Computed values

In$_3$Ga$_2$As$_5$ (Cm, #8) / PET-OMAD-S (machine-learned potential) / formation energy per atom: -0.23 eV per atom
AgCuCl$_2$ (P3m1, #156) / DFT-PBE / formation energy per atom: -0.42 eV per atom
SrLi$_3$ (Fm$\bar{3}$m, #225) / PET-OMAD-S (machine-learned potential) / formation energy per atom: 0.07 eV per atom
Pb$_6$TeS$_2$Se$_3$ (Cm, #8) / PET-OMAD-S (machine-learned potential) / formation energy per atom: -0.46 eV per atom
Bi5SbTe9 (Cm) / DFT (LDA) (remark: doubtful: it includes the strain energy of another functional's geometry) / formation energy per atom: -0.21 eV per atom
Fe$_2$Ni$_2$AuCu (Pm, #6) / PET-OMat-S (machine-learned potential) / formation energy per atom: 0.09 eV per atom
In$_4$Ga$_2$TeSe$_5$ (Cm, #8), 2D slab, 1 layer thick / PET-OMat-S+D3(BJ) (machine-learned potential) / formation energy per atom: -0.38 eV per atom
Fe$_2$CoCu (Pmmm, #47) / RPBE (remark: doubtful: it includes the strain energy of another functional's geometry) / formation energy per atom: 0.19 eV per atom
Hf$_6$ZrN$_7$ (C2/m, #12) / LAK (remark: doubtful: it includes the strain energy of another functional's geometry) / formation energy per atom: -1.81 eV per atom
InGa$_2$Al$_3$N$_6$ (Cm, #8) / PET-OMat-S (machine-learned potential) / formation energy per atom: -0.89 eV per atom
Bi$_2$O$_2$S (I4/mmm, #139) / DFT-PBEsol / formation energy per atom: -1.03 eV per atom
HfZr$_2$TiO$_8$ (C222, #21) / MACE-MPA-0 (machine-learned potential) / formation energy per atom: -3.47 eV per atom
TaSnS$_4$ (P2/m, #10), 2D slab, 1 layer thick / DFT (LDA) (remark: doubtful: it includes the strain energy of another functional's geometry) / formation energy per atom: -0.75 eV per atom
Mg$_3$Bi (Pm$\bar{3}$m, #221) / DFT-PBEsol / formation energy per atom: -0.14 eV per atom
Hf$_2$TiSe$_3$Te$_3$ (Cm, #8) / MACE-MPA-0 (machine-learned potential) (remark: doubtful: it includes the strain energy of another functional's geometry) / formation energy per atom: -1.03 eV per atom
MgCdZn$_4$O$_6$ (P3, #143) / MACE-MPA-0 (machine-learned potential) / formation energy per atom: -1.69 eV per atom
CdO (F-43m) / DFT-r2SCAN (remark: doubtful: it includes the strain energy of another functional's geometry) / formation energy per atom: -1.15 eV per atom; vs experiment: CdO (cubic, Fm-3m): formation enthalpy = -1.32 eV/atom (298 K)
2H-WSSe (P6$_3$mc, #186) / DFT (LDA) (remark: doubtful: it includes the strain energy of another functional's geometry) / formation energy per atom: -0.81 eV per atom
Ga$_3$P$_2$As (Imm2, #44) / DFT-PBE / formation energy per atom: -0.39 eV per atom
ZrGe2Si3O12 (P1) / MACE-MPA-0+D3(BJ) (machine-learned potential) / formation energy per atom: -2.63 eV per atom
ZnGaAlO4 (Imma) / DFT-PBE (remark: doubtful: it includes the strain energy of another functional's geometry) / formation energy per atom: -2.15 eV per atom
Ca3AsPO8 (R3m) / DFT (LDA) (remark: doubtful: it includes the strain energy of another functional's geometry) / formation energy per atom: -2.85 eV per atom
WSi$_3$C$_4$ (P$\bar{4}$3m, #215) / DFT-PBEsol / formation energy per atom: 0.25 eV per atom
Ge$_3$Si$_7$ (Cm, #8) / DFT-PBE / formation energy per atom: 0.02 eV per atom